compound & symmetry & case & theory & result \\
\hline
YZr$_4$O$_9$ & P1 & at p = 10 GPa & PBEsol & D(E) averaged from about 0.4 eV below to about 0.4 eV above E$_F$ 0.270 states/eV per atom \\
CsRbCu$_4$V$_2$S$_8$ & Pm & - & HSE06 & average distance between Rb and its 19 nearest neighbours 4.005 Å; average distance between Cs and its 19 nearest neighbours 4.013 Å \\
YNb$_2$Ge$_2$ & I4/mmm & with the lattice vectors of YV$_2$Ge$_2$ & rSCAN & D(E) averaged from about 0.2 eV below to about 0.2 eV above E$_F$ 0.276 states/eV per atom \\
Nb$_2$Ru & P$\bar{3}$m1 & - & r²SCAN+D3(BJ) & formation energy -0.28 eV per atom \\